{"compound": "Mg₄Cd₂TeSe₅", "space_group": "P1", "method": "DFT-r2SCAN", "density ρ [g/cm3]": 4.144, "⟨dNN⟩ [Å]": 2.603, "cell parameter a [Å]": 7.448, "b-axis length [Å]": 7.454, "unit-cell parameter c [Å]": 7.460, "mean separation ⟨d⟩ between tellurium and its 4 closest neighbors [Å]": 2.771}
{"compound": "Zr₄CoNi", "space_group": "I422", "method": "DFT-r2SCAN", "density ρ [g/cm3]": 7.325, "⟨dNN⟩ [Å]": 2.714, "mean separation ⟨d⟩ between cobalt and its 10 closest neighbors [Å]": 2.720, "mean separation ⟨d⟩ between nickel and its 10 closest neighbors [Å]": 2.720}
{"compound": "Ta₄Pt", "space_group": "C2/m", "method": "DFT-r2SCAN", "density ρ [g/cm3]": 17.67, "⟨dNN⟩ [Å]": 2.762, "cell parameter a [Å]": 13.29, "b-axis length [Å]": 4.690, "unit-cell parameter c [Å]": 2.791, "lattice angle β of the conventional cell [deg]": 97.07}
{"compound": "NaLa₂TaSO₅", "space_group": "Pc", "method": "DFT-r2SCAN", "density ρ [g/cm3]": 5.935, "⟨dNN⟩ [Å]": 2.157, "cell parameter a [Å]": 6.016, "b-axis length [Å]": 6.040, "unit-cell parameter c [Å]": 10.59, "lattice angle β of the conventional cell [deg]": 120.3}
{"compound": "La₂GaSi₂", "space_group": "Immm", "method": "DFT-r2SCAN", "density ρ [g/cm3]": 5.648, "⟨dNN⟩ [Å]": 2.781, "cell parameter a [Å]": 4.296, "b-axis length [Å]": 5.928, "unit-cell parameter c [Å]": 9.323, "mean bond length between the Ga site and its 4 nearest neighbours [Å]": 2.779}
{"compound": "YMoPb", "space_group": "P4/nmm", "method": "DFT-r2SCAN", "density ρ [g/cm3]": 9.366, "⟨dNN⟩ [Å]": 2.943, "cell parameter a [Å]": 4.143, "unit-cell parameter c [Å]": 8.101, "mean bond length between the Pb site and its 9 nearest neighbours [Å]": 2.998}
{"compound": "V₂NbMo", "space_group": "P4/mmm", "method": "DFT-r2SCAN", "density ρ [g/cm3]": 8.065, "⟨dNN⟩ [Å]": 2.668, "cell parameter a [Å]": 3.088, "unit-cell parameter c [Å]": 6.278, "mean bond length between the Mo site and its 8 nearest neighbours [Å]": 2.646}
{"compound": "NbSi", "space_group": "Cmcm", "method": "DFT-r2SCAN", "density ρ [g/cm3]": 6.547, "⟨dNN⟩ [Å]": 2.503, "cell parameter a [Å]": 3.511, "b-axis length [Å]": 9.408, "unit-cell parameter c [Å]": 3.716, "mean bond length between the Nb site and its 7 nearest neighbours [Å]": 2.651}